* w-BN, at 5 GPa: GGA-PBE electron effective mass 0.41 electron masses
* ordered Mg0.5Cd0.5Se (space group P3m1, #156): mBJ electron effective mass 0.22 electron masses
* HgMgS2 (space group P3m1): GGA-PBEsol electron effective mass 0.11 electron masses
* HgSeTe2Zn2 (space group I-4m2, #119): GGA-PBEsol (remark: doubtful: the gap is so narrow that the bands may be inverted) electron effective mass 0.03 electron masses
* InAlN2 (space group R-3m): revPBE electron effective mass 0.19 electron masses
* ZnTe (space group F-43m), at 1 GPa: GLLB-SC electron effective mass 0.11 electron masses; vs expt.: ZnTe (F-43m) at ambient pressure: electron mass = 0.124 m_e (conduction band edge)
* InAlP2 (space group P3m1): r²SCAN electron effective mass 0.40 electron masses
* wurtzite AlN, -0.75% biaxial strain in the (0001) plane: PW91 electron effective mass 0.31 electron masses
* B3 AlAs, +2% biaxial strain in the (111) plane, other dimensions held: GGA-PBE electron effective mass 0.33 electron masses; vs expt.: unstrained AlAs (zinc blende, F-43m): electron mass = 0.71 m_e (density-of-states)
* CaMg2Sb2 (space group P-3m1, #164): GLLB-SC electron effective mass 0.32 electron masses
* rock-salt BaS (space group Fm-3m, #225), +1% biaxial strain in the (001) plane, other dimensions held: PBE+D3(BJ)+SOC (remark: doubtful) electron effective mass 0.44 electron masses
* ordered Mg0.5Zn0.5S0.5Se0.5 (space group Pmm2, #25), +1.6% biaxial strain in the (010) plane: GGA-PBEsol electron effective mass 0.17 electron masses
* greenockite (CdS): GGA-PBEsol electron effective mass 0.12 electron masses; vs expt.: electron mass = 0.2 m_e (at Γ)
* InNaO2 (space group R-3m, #166), +1% uniaxial strain along [0001], other dimensions held: GGA-PBEsol electron effective mass 0.27 electron masses
* 3C-CSi, +1% uniaxial strain along [110]: PBE+D3(BJ) (remark: doubtful: the result may have an error that comes from the set-up or the analysis) electron effective mass 0.29 electron masses; vs expt.: unstrained CSi (3C, F-43m): electron mass = 0.32 m_e (conductivity)
* cubic BiK3 (space group Fm-3m, #225): GLLB-SC electron effective mass 0.16 electron masses
* AlBN2 (space group P-4m2): GGA-PBE electron effective mass 0.41 electron masses
* Ga2AlAs3 (space group I-4m2): GLLB-SC electron effective mass 0.08 electron masses
* stishovite (O2Si): GGA-PBEsol electron effective mass 0.43 electron masses; vs expt.: O2Si (amorphous): electron mass = 0.5 m_e (film, tunnelling effective mass, thermally grown thin oxide, Fowler-Nordheim tunnelling)
* rock-salt BaTe (space group Fm-3m, #225), +1.5% uniaxial strain along [110], other dimensions held: PBE+D3(BJ) (remark: doubtful) electron effective mass 0.38 electron masses
* AsCsSn (space group P6_3mc, #186): PBEsol+D3(BJ) electron effective mass 0.17 electron masses
* MgZnTe2 (space group P-4m2), +1% biaxial strain in the (001) plane, other dimensions held: PBE+D3 electron effective mass 0.12 electron masses
* BaMg2Sb2 (space group P-3m1, #164): AM05 electron effective mass 0.32 electron masses
* cubic CaF2, -1.5% biaxial strain in the (001) plane: GGA-PBEsol electron effective mass 0.55 electron masses